With LAK on r2SCAN geometries, we obtain for a Zn atom (bonded to 4 O; 3.60 Å from the defect) at interstitial H (charge +1; as a hydroxyl; nearest metals In at 2.4 Å, Zn at 2.5 Å, In at 2.6 Å, In at 2.7 Å and In at 3.0 Å) in amorphous In-Ga-Zn oxide (In:Ga:Zn = 5:1:6) (remark: such values missed their lab check; a learned potential made the glass) a quadrupole coupling C_Q of ⁶⁷Zn of -22.9 MHz.

Calculations on a Zn atom (bonded to 4 O; 3.90 Å from the defect) at interstitial H (charge -1; as H on metal; nearest metals Zn at 1.7 Å, Zn at 1.7 Å, Zn at 1.7 Å, Zn at 3.3 Å and Zn at 3.4 Å) in amorphous InZnO_x (In/Zn = 1/5) with r2SCAN meta-GGA (remark: such values missed their lab check; a learned potential made the glass; usually not the lowest form at this charge) yield a quadrupole coupling C_Q of ⁶⁷Zn of 13.8 MHz and a field-gradient asymmetry η of 0.55.

With r2SCAN meta-GGA, we obtain for a Zn atom (with a share of the trapped electrons; neighbours O at 1.93 and 2.05 Å; nearest metal Zn at 2.58 Å; 1.93 Å from the defect) at an O vacancy holding one H (charge -1; as H on metal; the missing O was bonded to 2 In and 2 Zn; nearest metals Zn at 1.9 Å, In at 1.9 Å, Zn at 2.1 Å, In at 2.4 Å and Zn at 2.7 Å) in amorphous InZnO_x (In/Zn = 1/3) (remark: such values missed their lab check; a learned potential made the glass; it may ionize in a larger cell; metals trap two of the electrons, and in HSE06 such forms are almost never as stable as charge +1) a quadrupole coupling C_Q of ⁶⁷Zn of 37.7 MHz and a field-gradient asymmetry η of 0.68.

With HSE06 on r2SCAN geometries, we obtain for a Zn atom (bonded to 4 O; 2.43 Å from the defect) at interstitial H (charge +1; as a hydroxyl; nearest metals Zn at 2.4 Å, In at 2.6 Å, In at 2.7 Å, In at 2.7 Å and Zn at 3.0 Å) in amorphous In-Zn oxide (In:Zn = 2:1) (remark: such values missed their lab check; a learned potential made the glass; includes a lasting rearrangement of the glass) a quadrupole coupling C_Q of ⁶⁷Zn of -14.9 MHz.

With LAK on r2SCAN geometries, we obtain for a Zn atom (bonded to 4 O; 2.83 Å from the defect) at interstitial H (charge -1; as a hydroxyl; nearest metals Ga at 2.4 Å, Ga at 2.6 Å, Zn at 2.6 Å, Zn at 2.8 Å and Zn at 3.0 Å) in amorphous Ga-Zn oxide (Ga:Zn = 1:2) (remark: such values missed their lab check; a learned potential made the glass; metals trap two of the electrons, and in HSE06 such forms are almost never as stable as charge +1) a quadrupole coupling C_Q of ⁶⁷Zn of -16.9 MHz.

With HSE06 on r2SCAN geometries, we obtain for a Zn atom (bonded to 3 O; to 4 O without the defect; 1.75 Å from the defect) at an O vacancy (charge 0; the missing O was bonded to 2 Ga and 1 Zn; nearest metals Ga at 1.6 Å, Zn at 1.8 Å, Ga at 2.3 Å, Ga at 2.5 Å and Zn at 3.4 Å) in amorphous Ga-Zn oxide (Ga:Zn = 2:1) (remark: such values missed their lab check; a learned potential made the glass) a quadrupole coupling C_Q of ⁶⁷Zn of 11.0 MHz.

Calculations on a Zn atom (bonded to 4 O; 2.40 Å from the defect) at two interstitial H from a split H2 (charge 0; as one H on metal and a hydroxyl; the metals nearest to either H are In at 1.7 Å, Zn at 2.4 Å, Zn at 2.4 Å, In at 2.8 Å and Zn at 3.4 Å) in low-density non-crystalline InGaZnO₄ (mass density 4.75 g/cm³) with LAK on r2SCAN geometries (remark: such values missed their lab check; a learned potential made the glass; the structure isn't a minimum in HSE06; the sign means little, as η is near 1) yield a quadrupole coupling C_Q of ⁶⁷Zn of -14.8 MHz.

Calculations on a Zn atom (bonded to 5 O; to 4 O without the defect; 3.97 Å from the defect) at an O vacancy holding two H (charge 0; as two H on metals; the missing O was bonded to 4 In; nearest metals In at 2.2 Å, In at 2.3 Å, In at 2.4 Å, In at 2.8 Å and Zn at 3.0 Å) in amorphous indium gallium zinc oxide with an atomic ratio of In:Ga:Zn = 2:1:3 with r2SCAN meta-GGA (remark: such values missed their lab check; a learned potential made the glass) yield a quadrupole coupling C_Q of ⁶⁷Zn of -32.3 MHz and a field-gradient asymmetry η of 0.64.

With r2SCAN meta-GGA, we obtain for a Zn atom (bonded to 4 O; 2.40 Å from the defect) at interstitial H (charge -1; as H on metal; nearest metals Zn at 1.7 Å, Zn at 1.8 Å, Zn at 1.9 Å, Zn at 2.4 Å and Ga at 3.1 Å) in amorphous indium gallium zinc oxide with an atomic ratio of In:Ga:Zn = 1:3:6 (remark: such values missed their lab check; a learned potential made the glass; usually not the lowest form at this charge; includes a lasting rearrangement of the glass) a quadrupole coupling C_Q of ⁶⁷Zn of 18.5 MHz and a field-gradient asymmetry η of 0.66.

Calculations on a Zn atom (bonded to 4 O; 4.00 Å from the defect) at an O vacancy holding two H (charge 0; as two H on metals; the missing O was bonded to 1 Ga and 3 Zn; nearest metals Zn at 1.6 Å, Ga at 2.0 Å, Zn at 2.2 Å, Zn at 2.3 Å and Ga at 3.3 Å) in amorphous Ga-Zn oxide (Ga:Zn = 1:5) with r2SCAN meta-GGA (remark: such values missed their lab check; a learned potential made the glass) yield a quadrupole coupling C_Q of ⁶⁷Zn of -21.9 MHz and a field-gradient asymmetry η of 0.52.

With HSE06 on r2SCAN geometries, we obtain for a Zn atom (bonded to 4 O at 1.95 to 2.00 Å) in amorphous InZnO_x (In/Zn = 1/2) (defect-free, melt-quenched sample 3) (remark: such values missed their lab check; a learned potential made the glass) a quadrupole coupling C_Q of ⁶⁷Zn of -19.7 MHz.

Calculations on a Zn atom (bonded to 4 O; to 5 O without the defect; 3.87 Å from the defect) at interstitial H (charge -1; as a hydroxyl; nearest metals Ga at 2.4 Å, Ga at 2.6 Å, Ga at 2.6 Å, Zn at 2.7 Å and Zn at 2.8 Å) in amorphous indium gallium zinc oxide with an atomic ratio of In:Ga:Zn = 1:1:4 with LAK on r2SCAN geometries (remark: such values missed their lab check; a learned potential made the glass; it may ionize in a larger cell; metals trap two of the electrons, and in HSE06 such forms are almost never as stable as charge +1; includes a lasting rearrangement of the glass) yield a quadrupole coupling C_Q of ⁶⁷Zn of -14.6 MHz.

With r2SCAN meta-GGA, we obtain for a Zn atom (bonded to 4 O; 3.10 Å from the defect) at an O vacancy holding one H (charge -1; as H on metal; the missing O was bonded to 1 In and 3 Zn; nearest metals Zn at 1.7 Å, In at 1.8 Å, Zn at 2.2 Å, Zn at 2.5 Å and Zn at 3.5 Å) in amorphous indium gallium zinc oxide with an atomic ratio of In:Ga:Zn = 1:1:2 (remark: such values missed their lab check; a learned potential made the glass; it may ionize in a larger cell; metals trap two of the electrons, and in HSE06 such forms are almost never as stable as charge +1) a quadrupole coupling C_Q of ⁶⁷Zn of -21.0 MHz and a field-gradient asymmetry η of 0.67.

Calculations on a Zn atom (bonded to 4 O; 3.07 Å from the defect) at an O vacancy holding one H (charge +1; as H on metal; the missing O was bonded to 1 Ga and 3 Zn; nearest metals Ga at 1.9 Å, Zn at 2.1 Å, Zn at 2.7 Å, Ga at 2.8 Å and Zn at 3.1 Å) in amorphous Ga-Zn oxide (Ga:Zn = 1:1) with HSE06 on r2SCAN geometries (remark: such values missed their lab check; a learned potential made the glass) yield a quadrupole coupling C_Q of ⁶⁷Zn of 23.5 MHz.

Calculations on a Zn atom (bonded to 4 O; to 5 O without the defect; 2.46 Å from the defect) at interstitial H (charge +1; as a hydroxyl; nearest metals Zn at 2.5 Å, In at 2.5 Å, Ga at 2.7 Å, In at 2.7 Å and In at 2.9 Å) in amorphous indium gallium zinc oxide with an atomic ratio of In:Ga:Zn = 2:1:1 with LAK on r2SCAN geometries (remark: such values missed their lab check; a learned potential made the glass; includes a lasting rearrangement of the glass) yield a quadrupole coupling C_Q of ⁶⁷Zn of -11.6 MHz.

With r2SCAN meta-GGA, we obtain for a Zn atom (bonded to 4 O at 1.93 to 2.08 Å) in amorphous InZnO_x (In/Zn = 5/1) (defect-free, melt-quenched sample 7) (remark: such values missed their lab check; a learned potential made the glass) a quadrupole coupling C_Q of ⁶⁷Zn of -20.0 MHz and a field-gradient asymmetry η of 0.51.

Calculations on a Zn atom (bonded to 4 O; 3.02 Å from the defect) at interstitial H (charge -1; as a hydroxyl; nearest metals Zn at 2.4 Å, In at 2.5 Å, Zn at 2.6 Å, Zn at 3.0 Å and In at 3.0 Å) in amorphous indium gallium zinc oxide with an atomic ratio of In:Ga:Zn = 2:1:2 with r2SCAN meta-GGA (remark: such values missed their lab check; a learned potential made the glass; it may ionize in a larger cell; metals trap two of the electrons, and in HSE06 such forms are almost never as stable as charge +1; includes a lasting rearrangement of the glass; the sign means little, as η is near 1) yield a quadrupole coupling C_Q of ⁶⁷Zn of 17.4 MHz and a field-gradient asymmetry η of 0.96.

Calculations on a Zn atom (bonded to 5 O; 3.86 Å from the defect) at an O vacancy (charge +2; the missing O was bonded to 1 In and 2 Ga; nearest metals Ga at 1.7 Å, In at 2.4 Å, Ga at 2.9 Å, Ga at 3.0 Å and In at 3.4 Å) in amorphous indium gallium zinc oxide with an atomic ratio of In:Ga:Zn = 3:2:1 with LAK on r2SCAN geometries (remark: such values missed their lab check; a learned potential made the glass; includes a lasting rearrangement of the glass) yield a quadrupole coupling C_Q of ⁶⁷Zn of 21.0 MHz.

With r2SCAN meta-GGA, we obtain for a Zn atom (bonded to 4 O; 3.92 Å from the defect) at an O vacancy (charge +2; the missing O was bonded to 1 In, 1 Ga and 1 Zn; nearest metals Zn at 2.5 Å, In at 2.8 Å, Ga at 2.9 Å, Ga at 3.2 Å and Zn at 3.3 Å) in amorphous indium gallium zinc oxide with an atomic ratio of In:Ga:Zn = 1:2:1 (remark: such values missed their lab check; a learned potential made the glass; the sign means little, as η is near 1) a quadrupole coupling C_Q of ⁶⁷Zn of -18.8 MHz and a field-gradient asymmetry η of 0.91.

Calculations on a Zn atom (bonded to 5 O; 3.62 Å from the defect) at an O vacancy holding two H (charge +2; as one H on metal and a hydroxyl; the missing O was bonded to 2 Ga and 2 Zn; nearest metals Zn at 1.5 Å, Ga at 1.9 Å, Zn at 2.2 Å, Ga at 2.3 Å and Ga at 3.3 Å) in amorphous indium gallium zinc oxide with an atomic ratio of In:Ga:Zn = 1:3:2 with HSE06 on r2SCAN geometries (remark: such values missed their lab check; a learned potential made the glass) yield a quadrupole coupling C_Q of ⁶⁷Zn of -13.5 MHz.

With HSE06 on r2SCAN geometries, we obtain for a Zn atom (neighbours O at 1.95, 1.95 and 2.08 Å; H at 1.61 Å; nearest metal Zn at 2.72 Å; 1.61 Å from the defect) at interstitial H (charge -1; as H on metal; nearest metals Zn at 1.6 Å, Zn at 1.6 Å, In at 2.9 Å, In at 2.9 Å and In at 3.2 Å) in amorphous InZnO_x (In/Zn = 1/1) (remark: such values missed their lab check; a learned potential made the glass; usually not the lowest form at this charge; includes a lasting rearrangement of the glass; the sign means little, as η is near 1) a quadrupole coupling C_Q of ⁶⁷Zn of 22.6 MHz and a field-gradient asymmetry η of 0.99.

With HSE06 on r2SCAN geometries, we obtain for a Zn atom (bonded to 5 O; 3.41 Å from the defect) at interstitial H (charge +1; as a hydroxyl; nearest metals Ga at 2.5 Å, In at 2.6 Å, In at 2.6 Å, In at 2.9 Å and In at 3.1 Å) in amorphous indium gallium zinc oxide with an atomic ratio of In:Ga:Zn = 5:1:3 (remark: such values missed their lab check; a learned potential made the glass) a quadrupole coupling C_Q of ⁶⁷Zn of -14.3 MHz.

With r2SCAN meta-GGA, we obtain for a Zn atom (bonded to 4 O; 2.78 Å from the defect) at interstitial H (charge -1; as a hydroxyl; nearest metals Ga at 2.5 Å, Zn at 2.6 Å, Ga at 2.7 Å, Zn at 2.8 Å and Ga at 3.0 Å) in amorphous GaZnO_x (Ga/Zn = 5/1) (remark: such values missed their lab check; a learned potential made the glass; metals trap two of the electrons) a quadrupole coupling C_Q of ⁶⁷Zn of 44.6 MHz and a field-gradient asymmetry η of 0.41.